First-principles data

Mo1 Ni5 Pt6 (Immm), (001) slab, 11.4 Å slab
functional: PBEsol
mean density of states in a window of roughly ±0.2 eV centred on E_F: 1.216 states/eV per atom
spin polarization near the Fermi level: -33.08 %
largest on-site spin moment: 0.527 Bohr magnetons

As2 Mo1 (Cmc2₁)
functional: HSE06
mean density of states in a window of roughly ±0.2 eV centred on E_F: 0.112 states/eV per atom

Au1 Ca4 Pt1, (001) surface slab, ca. 11 Å thick, in the ordered crystal's own setting, outermost Ca sites occupied by Sr
functional: PBEsol
mean density of states in a window of roughly ±0.2 eV centred on E_F: 0.645 states/eV per atom

Nb5C2 (C2/c), (110) surface, 10.0 Å film
functional: r2SCAN
mean density of states in a window of roughly ±0.2 eV centred on E_F: 0.545 states/eV per atom

Ba1 In2 Mg2 Sr2 (R3̄m), (112̄0) slab, 7.8 Å slab
functional: AM05
mean density of states in a window of roughly ±0.2 eV centred on E_F: 1.018 states/eV per atom

Mg2 Y3 (P4/mmm)
functional: HSE06
mean density of states in a window of roughly ±0.2 eV centred on E_F: 0.966 states/eV per atom

Ga2 V3 (P4/mbm), (100) slab, 6.5 Å slab
functional: HSE06
mean density of states in a window of roughly ±0.2 eV centred on E_F: 0.595 states/eV per atom

Rh1 Ru1 Ti1 Zn1, (110) surface slab, thickness ≈ 8 Å, Ir substituted for the outermost Rh
functional: mBEEF
mean density of states in a window of roughly ±0.2 eV centred on E_F: 0.577 states/eV per atom